Relaxed structures from a DFT study of N on Si's site near the interface of SiO2 on Si(001)

They can include metastable forms and reference structures, such as a clean host or a free molecule. Learned potentials proposed many of the starting structures, and made any amorphous part.

A periodic cell (H6NO86Si165, net moment 1 μB), relaxed in r2SCAN:
258
Lattice="12.1738 0 0 0 12.1738 0 -0.3008 0.1299 29.8115" pbc="T T T"
Si 9.353 11.345 0.116
O 3.764 1.427 0.203
O 5.751 6.767 0.41
Si 2.235 0.869 0.518
Si 2.394 8.767 0.477
O 10.393 10.183 0.525
Si 5.174 2.217 0.573
Si 11.841 3.921 0.636
Si 11.639 7.73 0.595
Si 7.408 6.903 0.745
Si 7.101 10.771 0.682
Si 9.48 3.374 0.841
O 9.911 0.445 0.935
Si 4.045 4.271 1.177
N 2.927 7.408 1.472
Si 4.543 6.652 1.579
Si 2.38 10.916 1.658
Si 6.065 0.347 1.901
Si 1.024 2.422 1.869
Si 12.084 5.895 1.872
Si 10.947 9.512 1.935
Si 8.351 5.092 1.963
Si 7.348 8.823 2.046
Si 9.634 1.488 2.177
Si 1.854 6.845 2.866
Si 2.878 3.282 3.051
Si 0.558 10.508 3.134
Si 4.206 11.613 3.086
Si 10.249 5.613 3.322
Si 5.57 7.946 3.319
Si 7.811 0.755 3.406
Si 11.541 1.851 3.418
Si 6.702 4.351 3.412
Si 9.162 9.222 3.413
Si 3.58 1.355 4.399
Si 1.205 8.608 4.412
Si 2.454 5.101 4.454
Si 4.796 9.814 4.543
Si 10.905 3.768 4.649
Si -0.026 0.024 4.682
Si 6.147 6.185 4.737
Si 9.719 7.387 4.742
Si 8.484 11.066 4.689
Si 7.251 2.545 4.76
Si 1.834 0.732 5.915
Si 5.345 1.9 5.941
Si 0.62 4.454 5.891
Si 11.618 8.013 5.945
Si 2.971 9.217 5.897
Si 4.227 5.59 5.954
Si 6.62 10.403 5.968
Si 10.312 11.644 6.043
Si 9.118 3.146 6.06
Si 7.933 6.763 6.12
Si 6.002 0.076 7.313
Si 1.2 2.577 7.262
Si 4.795 3.737 7.317
Si -0.004 6.194 7.338
Si 3.604 7.411 7.316
Si 2.4 11.056 7.285
Si 9.716 1.304 7.386
Si 8.508 4.932 7.447
Si 7.255 8.614 7.39
Si 10.941 9.803 7.355
Si 7.847 0.689 8.686
Si 11.564 1.95 8.685
Si 2.992 3.137 8.694
Si 6.623 4.317 8.721
Si 10.359 5.563 8.738
Si 1.807 6.782 8.71
Si 5.424 7.979 8.725
Si 9.106 9.194 8.733
Si 0.587 10.461 8.693
Si 4.201 11.624 8.696
Si 3.59 1.293 10.05
Si 1.169 8.611 10.048
Si -0.027 0.119 10.059
Si 7.254 2.499 10.082
Si 10.959 3.738 10.101
Si 2.413 4.949 10.082
Si 6.019 6.136 10.103
Si 9.688 7.351 10.104
Si 4.816 9.81 10.072
Si 8.475 11.047 10.059
Si 5.418 1.878 11.424
Si 9.095 3.139 11.436
Si 11.527 7.977 11.425
Si 2.989 9.178 11.417
Si 6.647 10.43 11.424
Si 10.302 11.68 11.411
Si 1.784 0.699 11.453
Si 0.621 4.319 11.466
Si 4.207 5.53 11.501
Si 7.856 6.715 11.475
Si 10.868 9.813 12.736
Si 6.024 0.075 12.807
Si 9.707 1.33 12.801
Si 4.833 3.667 12.837
Si 0.001 6.147 12.792
Si 3.564 7.381 12.835
Si 7.222 8.582 12.761
Si 2.368 10.996 12.75
Si 1.228 2.513 12.878
Si 8.475 4.897 12.896
Si 5.409 8.003 14.149
Si 9.026 9.231 14.098
Si 0.535 10.347 14.073
Si 4.174 11.573 14.128
Si 7.856 0.766 14.153
Si 11.53 1.925 14.191
Si 10.386 5.546 14.17
Si 1.77 6.722 14.242
Si 3.084 3.03 14.289
Si 6.607 4.248 14.269
Si 9.742 7.434 15.43
Si 8.395 11.082 15.439
Si -0.068 12.17 15.403
Si 5.997 6.186 15.485
Si 4.803 9.794 15.549
Si 3.624 1.115 15.639
Si 10.951 3.734 15.614
Si 2.522 4.909 15.603
Si 1.08 8.564 15.556
Si 7.171 2.407 15.748
Si 7.964 6.616 16.651
Si 10.316 11.451 16.715
Si 1.801 0.101 16.805
Si 2.864 9.347 16.832
Si 6.467 10.926 16.795
Si 8.919 3.574 16.87
Si 0.699 4.324 16.933
Si 11.281 8.472 16.895
Si 5.563 1.052 17.032
Si 4.329 5.575 17.019
O 8.332 5.089 17.117
O 10.774 9.973 17.261
O 2.361 10.822 17.326
O 0.402 5.763 17.632
H 4.828 4.336 17.69
H 10.076 0.169 17.881
O 7.854 7.623 17.932
O 1.263 0.744 18.202
O 1.057 3.331 18.182
O 3.089 8.407 18.177
O 6.887 10.141 18.192
O 9.265 3.121 18.407
O 11.379 7.847 18.404
Si 4.147 7.271 18.692
Si 7.026 8.661 18.846
Si 11.722 6.346 18.872
O 10.365 5.497 19.038
O 5.539 8.047 19.008
Si 1.577 2.072 19.05
Si 4.603 1.322 19.249
O 3.187 2.158 19.261
Si 9.667 4.153 19.601
O 4.331 11.991 19.842
O 0.44 6.314 20.204
O 3.704 6.666 20.166
O 5.578 2.116 20.273
O 7.811 8.79 20.25
O 0.764 1.96 20.447
O 8.37 4.593 20.432
O 10.754 3.413 20.503
H 2.142 10.976 20.627
O 6.027 5.639 20.805
O 10.559 0.856 21.117
O 7.965 1.439 21.089
H 2.432 7.954 21.113
O 8.67 11.117 21.142
Si 3.473 11.353 21.093
Si 11.513 2.177 21.181
Si 4.68 6.28 21.434
Si 7.249 4.878 21.535
Si 9.085 0.413 21.645
Si 6.529 1.993 21.576
Si 8.097 9.668 21.581
Si 0.55 6.95 21.685
O 4.215 10.05 21.709
O 1.747 8.028 21.785
O 11.328 7.686 22.014
O 6.734 3.481 22.181
O 5.052 7.63 22.231
O 3.36 0.308 22.253
O 4.025 5.172 22.419
O 6.708 9.751 22.4
O 9.201 9.034 22.558
Si 5.212 9.187 22.635
O 5.864 1.03 22.712
O 11.751 2.622 22.72
O 0.755 5.726 22.722
O 7.753 5.833 22.745
O 9.877 4.481 23.23
Si 10.404 8.207 23.218
O 9.022 0.502 23.259
Si 4.337 1.06 23.297
O 3.908 2.614 23.303
Si 3.847 4.17 23.69
Si 10.962 3.461 23.861
Si 8.915 5.627 23.853
O 9.769 6.974 24.056
Si 1.038 5.275 24.241
O 4.892 9.309 24.228
O 2.392 4.426 24.322
O 11.314 9.049 24.266
O 11.289 0.112 24.437
Si 9.862 0.858 24.582
O 4.221 0.306 24.742
O -0.161 4.305 24.745
O 10.121 2.438 24.775
O 4.925 4.442 24.875
O 1.678 11.814 25.011
O 1.158 6.561 25.19
O 8.306 5.202 25.277
O 4.655 6.958 25.305
Si 5.344 8.411 25.507
O 6.979 8.416 25.589
Si 0.185 12.012 25.609
Si 3.054 12.135 25.824
O 9.069 0.378 25.876
Si 11.14 9.252 25.875
Si 4.826 5.538 26.069
O 9.532 9.298 26.065
O 11.861 10.638 26.339
O 0.254 1.184 26.546
Si 1.082 7.262 26.64
Si 8 9.227 26.566
O 2.854 1.297 26.728
O 11.811 8.02 26.711
O 2.209 8.425 26.675
O 7.419 10.731 26.732
Si 7.702 5.088 26.761
O 6.211 5.697 26.881
O 4.793 8.933 26.941
O 3.236 10.912 26.88
O 7.504 3.525 27.095
O 3.652 5.144 27.107
Si 8.246 12.059 27.148
Si 1.483 1.809 27.433
Si 3.301 9.373 27.394
O 1.61 3.43 27.552
O 7.248 1.018 27.707
O 8.654 5.89 27.81
O 1.343 6.104 27.779
Si 2.349 4.818 28.026
O 8.046 8.498 28
Si 7.243 2.513 28.319
O 9.278 11.696 28.337
Si 8.623 7.209 28.79
O 1.227 1.09 28.865
H -0.274 4.261 29.025
O 3.079 9.165 28.998
O 5.802 2.657 29.059
O 8.45 2.814 29.343
O 10.147 7.514 29.311
H 6.043 10.535 29.265
O 2.781 4.648 29.593
O 0.568 8.512 29.761

A periodic cell (H6NO86Si165, charge -1), relaxed in r2SCAN:
258
Lattice="12.1738 0 0 0 12.1738 0 -0.3008 0.1299 29.8115" pbc="T T T"
O 1.123 8.222 0.077
Si 9.384 11.371 0.141
O 3.767 1.466 0.218
Si 2.661 8.819 0.383
Si 2.242 0.915 0.495
O 10.422 10.178 0.493
Si 5.073 2.36 0.64
O 5.739 6.709 0.551
Si 11.805 7.661 0.642
Si 11.851 3.871 0.65
Si 7.125 10.82 0.716
Si 7.414 6.905 0.818
Si 9.478 3.361 0.901
O 9.961 0.423 1.015
Si 4.375 7.23 1.406
Si 2.453 10.933 1.658
Si 6.063 0.413 1.921
Si 1.055 2.406 1.916
Si 0.005 5.796 1.916
Si 11.018 9.485 1.878
Si 8.338 5.072 2.03
Si 4.381 4.222 2.055
N 3.563 5.86 2.11
Si 7.385 8.87 2.073
Si 9.657 1.477 2.242
Si 2.061 6.223 3.051
Si 0.658 10.376 3.121
Si 4.239 11.623 3.129
Si 6.477 4.382 3.306
Si 10.288 5.551 3.344
Si 5.519 8.147 3.286
Si 7.805 0.766 3.442
Si 2.839 3.058 3.36
Si 9.238 9.206 3.396
Si 11.582 1.774 3.463
Si 1.366 8.396 4.346
Si 3.575 1.2 4.578
Si 6.053 6.249 4.648
Si 4.83 9.891 4.629
Si 7.168 2.594 4.723
Si 10.886 3.686 4.695
Si 9.749 7.352 4.737
Si 8.512 11.048 4.692
Si 0.013 12.075 4.689
Si 2.356 4.794 4.829
Si 11.688 7.93 5.913
Si 3.002 9.155 5.919
Si 1.803 0.606 6.018
Si 5.362 1.865 6.01
Si 9.047 3.113 6.048
Si 4.243 5.542 6.025
Si 6.669 10.408 6.019
Si 0.49 4.288 6.106
Si 7.879 6.759 6.051
Si 10.334 11.592 6.056
Si 10.971 9.729 7.345
Si 6.034 0.054 7.374
Si 9.698 1.268 7.381
Si 1.16 2.439 7.389
Si 4.815 3.699 7.383
Si 8.473 4.93 7.42
Si -0.034 6.153 7.405
Si 3.612 7.366 7.362
Si 7.265 8.578 7.399
Si 2.391 10.95 7.354
Si 7.867 0.655 8.732
Si 2.988 3.088 8.735
Si 1.801 6.739 8.746
Si 9.122 9.143 8.736
Si 0.57 10.389 8.742
Si 4.209 11.575 8.722
Si 11.509 1.869 8.758
Si 6.64 4.286 8.76
Si 10.307 5.542 8.761
Si 5.439 7.945 8.751
Si -0.054 0.048 10.107
Si 3.593 1.246 10.078
Si 7.271 2.47 10.117
Si 10.932 3.709 10.118
Si 2.406 4.907 10.113
Si 6.021 6.104 10.133
Si 9.669 7.319 10.142
Si 1.156 8.553 10.093
Si 4.823 9.771 10.102
Si 8.488 10.996 10.077
Si 5.422 1.846 11.441
Si 2.985 9.142 11.438
Si 6.654 10.396 11.445
Si 1.772 0.662 11.47
Si 9.093 3.114 11.476
Si 0.601 4.288 11.481
Si 4.202 5.5 11.522
Si 7.844 6.689 11.513
Si 11.512 7.93 11.464
Si 10.289 11.624 11.459
Si 9.706 1.298 12.825
Si -0.009 6.106 12.823
Si 7.213 8.555 12.794
Si 10.857 9.767 12.776
Si 2.36 10.963 12.764
Si 6.028 12.221 12.822
Si 1.213 2.483 12.89
Si 4.832 3.637 12.852
Si 8.47 4.873 12.927
Si 3.557 7.35 12.858
Si 9.014 9.199 14.131
Si 0.529 10.322 14.092
Si 4.166 11.55 14.132
Si 7.854 0.747 14.168
Si 11.521 1.902 14.215
Si 10.377 5.516 14.201
Si 5.396 7.982 14.174
Si 3.073 3.009 14.292
Si 6.6 4.228 14.288
Si 1.763 6.697 14.262
Si -0.077 12.149 15.419
Si 5.991 6.165 15.504
Si 9.738 7.404 15.456
Si 8.388 11.065 15.452
Si 3.607 1.096 15.635
Si 10.939 3.708 15.646
Si 2.521 4.883 15.616
Si 1.073 8.546 15.571
Si 4.79 9.781 15.563
Si 7.169 2.391 15.758
Si 7.956 6.594 16.669
Si 10.305 11.438 16.73
Si 1.787 0.097 16.82
Si 2.849 9.348 16.841
Si 6.456 10.923 16.794
Si 8.905 3.554 16.905
Si 0.693 4.315 16.941
Si 11.274 8.462 16.905
Si 5.553 1.047 17.008
Si 4.321 5.566 17.035
O 8.309 5.066 17.144
O 10.76 9.96 17.274
O 2.342 10.819 17.344
O 0.408 5.773 17.611
H 4.819 4.34 17.729
H 10.066 0.158 17.895
O 7.85 7.619 17.936
O 1.247 0.753 18.212
O 1.036 3.342 18.21
O 3.076 8.411 18.184
O 6.889 10.15 18.192
O 9.243 3.113 18.449
O 11.376 7.844 18.416
Si 4.144 7.282 18.687
Si 7.026 8.668 18.841
Si 11.728 6.339 18.86
O 10.378 5.478 19.007
O 5.536 8.064 18.99
Si 1.566 2.079 19.066
Si 4.603 1.34 19.204
O 3.179 2.163 19.246
Si 9.67 4.162 19.62
O 4.354 12.002 19.791
O 5.596 2.159 20.19
O 0.445 6.305 20.187
O 3.71 6.69 20.161
O 7.821 8.808 20.236
O 0.762 1.97 20.468
O 10.758 3.431 20.527
O 8.398 4.656 20.457
H 2.164 10.96 20.546
O 6.046 5.685 20.814
O 7.963 1.438 21.026
Si 3.471 11.388 21.038
O 10.559 0.877 21.144
H 2.402 7.924 21.125
O 8.724 11.129 21.15
Si 11.514 2.195 21.211
Si 4.698 6.341 21.43
Si 6.533 2.015 21.502
Si 7.257 4.91 21.551
Si 8.118 9.688 21.563
Si 9.077 0.443 21.651
Si 0.532 6.906 21.686
O 4.216 10.133 21.736
O 1.721 7.993 21.803
O 11.304 7.626 22.027
O 3.304 0.405 22.125
O 6.743 3.488 22.136
O 5.075 7.711 22.181
O 4.019 5.265 22.418
O 6.724 9.827 22.355
O 9.19 9.007 22.536
O 5.829 1.048 22.605
Si 5.238 9.256 22.622
O 0.733 5.642 22.668
O 11.733 2.627 22.752
O 7.73 5.83 22.797
Si 4.298 1.141 23.168
O 3.914 2.701 23.164
Si 10.389 8.193 23.221
O 8.941 0.585 23.257
O 9.865 4.502 23.259
Si 3.851 4.226 23.659
Si 10.946 3.475 23.892
Si 8.898 5.633 23.906
O 9.74 6.991 24.094
Si 1.028 5.27 24.213
O 11.296 9.076 24.229
O 4.976 9.357 24.218
O 2.394 4.444 24.296
O 11.144 0.106 24.477
O 4.164 0.407 24.606
Si 9.749 0.905 24.616
O 10.083 2.471 24.805
O -0.161 4.31 24.758
O 4.949 4.463 24.825
O 1.591 11.963 24.852
O 1.103 6.626 25.059
O 4.768 6.982 25.221
O 8.309 5.197 25.334
Si 5.413 8.438 25.489
O 7.042 8.456 25.649
Si 0.136 12.064 25.567
Si 2.984 12.22 25.661
Si 11.154 9.298 25.84
O 8.893 0.477 25.892
Si 4.822 5.566 26.026
O 9.553 9.419 26.057
O -0.243 10.655 26.294
O 0.203 1.195 26.54
Si 1.063 7.271 26.546
O 2.215 8.417 26.559
Si 8.053 9.272 26.633
O 3.223 10.915 26.565
O 2.808 1.305 26.661
O 11.803 8.057 26.663
Si 7.685 5.1 26.82
O 3.563 5.23 26.94
O 6.187 5.694 26.89
O 4.791 8.957 26.889
O 7.414 10.747 26.851
O 7.498 3.542 27.187
Si 3.277 9.44 27.206
Si 8.174 12.128 27.222
Si 1.452 1.866 27.379
O 1.535 3.471 27.355
O 1.261 6.111 27.646
O 7.142 1.048 27.815
O 8.641 5.902 27.866
Si 2.31 4.832 27.965
O 8.196 8.521 28.05
Si 7.177 2.555 28.421
O 9.276 11.815 28.367
O 1.243 1.171 28.841
O 3.022 9.483 28.796
Si 8.7 7.209 28.866
H -0.258 4.157 29.036
O 5.752 2.81 29.165
H 6.075 10.55 29.305
O 8.408 2.771 29.437
O 10.253 7.432 29.39
O 2.726 4.628 29.451

A periodic cell (H6NO86Si165, charge -2, net moment 1 μB), relaxed in r2SCAN:
258
Lattice="12.1738 0 0 0 12.1738 0 -0.3008 0.1299 29.8115" pbc="T T T"
O 1.024 8.327 0.031
O 6.051 6.141 0.082
Si 9.309 11.307 0.158
O 3.815 1.786 0.475
Si 2.548 8.871 0.458
O 10.308 10.081 0.483
Si 11.763 7.696 0.646
Si 2.337 1.046 0.678
Si 4.742 5.336 0.711
Si 7.52 6.705 0.684
Si 7.029 10.736 0.665
Si 5.334 2.311 0.821
Si 11.908 3.873 0.765
Si 9.543 3.297 0.898
O 9.899 0.319 1.068
N 5.424 3.924 1.546
Si 2.39 10.991 1.7
Si 3.578 7.141 1.849
Si 7.162 8.686 1.924
Si 10.889 9.453 1.912
Si 6.04 0.295 1.974
Si 8.412 5 2.025
Si 12.098 5.863 1.977
Si 1.091 2.459 2.086
Si 9.621 1.424 2.259
Si 6.431 4.241 3.026
Si 0.51 10.444 3.139
Si 5.297 8.018 3.232
Si 4.148 11.638 3.204
Si 2.952 3.2 3.317
Si 1.757 6.589 3.286
Si 9.015 9.114 3.328
Si 10.237 5.558 3.385
Si 7.772 0.703 3.464
Si 11.521 1.794 3.493
Si 5.873 6.079 4.499
Si 1.088 8.542 4.51
Si 3.417 1.286 4.58
Si 7.032 2.556 4.641
Si 4.71 9.82 4.619
Si 10.811 3.691 4.72
Si 9.592 7.338 4.742
Si 8.397 10.962 4.681
Si 12.077 12.103 4.731
Si 2.261 4.846 4.762
Si 1.718 0.594 6.046
Si 5.247 1.844 5.984
Si 8.916 3.108 5.995
Si 4.118 5.516 6.005
Si 7.699 6.664 5.963
Si 11.469 7.973 6.002
Si 2.88 9.16 5.961
Si 6.543 10.358 6.01
Si 0.433 4.316 6.099
Si 10.209 11.556 6.053
Si 5.928 0.033 7.348
Si 9.57 1.259 7.341
Si 1.071 2.448 7.381
Si 4.717 3.679 7.362
Si 8.353 4.905 7.392
Si 12.02 6.153 7.41
Si 3.516 7.345 7.353
Si 7.133 8.505 7.351
Si 10.823 9.746 7.415
Si 2.29 10.947 7.391
Si 7.761 0.634 8.716
Si 11.403 1.861 8.725
Si 2.901 3.074 8.734
Si 6.534 4.268 8.748
Si 10.19 5.526 8.748
Si 1.698 6.727 8.739
Si 5.332 7.926 8.75
Si 8.972 9.106 8.739
Si 4.12 11.571 8.732
Si 0.472 10.373 8.769
Si 12.031 0.052 10.104
Si 3.512 1.242 10.088
Si 7.181 2.454 10.107
Si 10.835 3.695 10.1
Si 2.319 4.898 10.107
Si 5.933 6.087 10.132
Si 9.572 7.298 10.144
Si 1.072 8.536 10.106
Si 4.741 9.761 10.104
Si 8.381 10.978 10.071
Si 5.345 1.836 11.445
Si 2.908 9.132 11.443
Si 10.204 11.603 11.444
Si 1.691 0.655 11.472
Si 9.011 3.091 11.464
Si 0.513 4.266 11.465
Si 4.119 5.486 11.519
Si 7.757 6.667 11.516
Si 11.426 7.906 11.461
Si 6.567 10.384 11.453
Si 9.641 1.282 12.816
Si 4.766 3.63 12.847
Si -0.078 6.087 12.816
Si 7.145 8.541 12.792
Si 10.793 9.753 12.774
Si 2.291 10.958 12.769
Si 5.962 12.213 12.825
Si 1.142 2.476 12.892
Si 8.406 4.853 12.925
Si 3.495 7.341 12.858
Si 8.955 9.177 14.132
Si 0.465 10.312 14.103
Si 4.109 11.541 14.136
Si 7.798 0.729 14.169
Si 11.46 1.882 14.225
Si 10.321 5.494 14.204
Si 5.338 7.968 14.178
Si 3.015 2.996 14.293
Si 6.54 4.21 14.286
Si 1.699 6.683 14.258
Si 8.347 11.049 15.447
Si -0.125 12.139 15.443
Si 5.958 6.154 15.502
Si 9.699 7.388 15.459
Si 3.567 1.09 15.639
Si 2.483 4.883 15.607
Si 1.028 8.532 15.575
Si 4.749 9.773 15.566
Si 10.902 3.698 15.653
Si 7.133 2.378 15.755
Si 7.924 6.573 16.672
Si 10.255 11.413 16.739
Si 1.761 0.082 16.821
Si 2.813 9.338 16.838
Si 6.423 10.91 16.791
Si 8.868 3.542 16.899
Si 0.675 4.304 16.936
Si 11.235 8.448 16.913
Si 5.529 1.028 17.001
Si 4.289 5.563 17.029
O 8.269 5.051 17.178
O 10.707 9.938 17.305
O 2.298 10.8 17.36
O 0.408 5.751 17.646
H 4.782 4.35 17.752
H 10 0.124 17.91
O 7.828 7.597 17.948
O 1.276 0.746 18.235
O 1.055 3.334 18.206
O 3.063 8.416 18.195
O 6.877 10.144 18.197
O 9.217 3.087 18.445
O 11.356 7.826 18.429
Si 4.141 7.289 18.672
Si 7.024 8.665 18.84
Si 11.712 6.325 18.872
O 10.364 5.457 19.015
O 5.53 8.068 19.018
Si 1.605 2.083 19.057
Si 4.627 1.336 19.206
O 3.215 2.182 19.271
Si 9.668 4.13 19.606
O 4.345 12.016 19.829
O 5.657 2.11 20.206
O 0.403 6.287 20.225
O 3.718 6.7 20.162
O 7.848 8.811 20.229
O 0.813 1.977 20.472
O 10.767 3.394 20.502
O 8.41 4.615 20.474
H 2.151 11.007 20.624
O 6.085 5.721 20.826
O 8.046 1.488 21.133
H 2.424 7.932 21.074
O 8.721 11.152 21.134
Si 3.485 11.393 21.075
O 10.626 0.856 21.163
Si 11.56 2.191 21.194
Si 4.715 6.353 21.413
Si 6.576 2.02 21.531
Si 8.148 9.697 21.548
Si 7.278 4.915 21.556
Si 9.145 0.432 21.679
Si 0.559 6.936 21.692
O 1.738 8.037 21.742
O 4.238 10.104 21.703
O 6.722 3.511 22.149
O 11.347 7.657 22.084
O 3.373 0.351 22.234
O 5.071 7.699 22.223
O 6.753 9.805 22.349
O 4.026 5.234 22.354
O 9.245 9.066 22.539
Si 5.258 9.257 22.611
O 5.898 1.049 22.65
O 11.803 2.657 22.725
O 0.824 5.713 22.719
O 7.793 5.826 22.796
Si 4.377 1.117 23.236
O 3.959 2.672 23.21
O 10.015 4.597 23.207
O 9.092 0.483 23.299
Si 10.426 8.249 23.256
Si 3.919 4.221 23.615
Si 11.027 3.515 23.856
Si 8.985 5.654 23.879
O 9.748 7.053 24.121
Si 1.12 5.286 24.242
O 5.005 9.437 24.209
O 2.491 4.461 24.317
O 11.347 9.122 24.272
O 11.354 0.26 24.544
Si 9.889 0.931 24.627
O 4.298 0.421 24.703
O 10.105 2.528 24.736
O 5.086 4.522 24.702
O -0.063 4.301 24.761
O 1.749 11.99 25.013
O 4.849 7.063 25.137
O 1.209 6.594 25.162
O 8.448 5.104 25.288
Si 5.485 8.516 25.461
O 7.115 8.519 25.581
Si 0.282 12.155 25.682
Si 3.149 12.261 25.8
O 9.091 0.474 25.927
Si 5.002 5.638 25.878
Si 11.249 9.351 25.888
O 9.651 9.422 26.125
O -0.18 10.731 26.345
O 2.332 8.508 26.545
Si 1.207 7.344 26.593
Si 8.119 9.282 26.618
O 0.402 1.296 26.661
O 6.347 5.79 26.743
O -0.231 8.113 26.695
O 2.999 1.394 26.752
Si 7.803 5.093 26.768
O 3.751 5.269 26.807
O 7.496 10.768 26.794
O 3.365 10.992 26.772
O 4.888 8.975 26.897
O 7.48 3.577 27.195
Si 8.27 12.131 27.202
Si 3.394 9.463 27.307
Si 1.666 1.926 27.523
O 1.844 3.552 27.639
O 7.226 1.065 27.718
O 1.536 6.217 27.742
O 8.782 5.897 27.776
Si 2.613 4.975 27.912
O 8.189 8.483 28.01
Si 7.25 2.534 28.408
O 9.291 11.793 28.402
Si 8.792 7.189 28.805
O 3.099 9.342 28.888
O 1.45 1.228 28.957
O 5.84 2.658 29.196
H -0.138 4.212 29.167
H 5.993 10.617 29.205
O 3.386 4.963 29.343
O 10.333 7.468 29.282
O 8.524 2.761 29.366
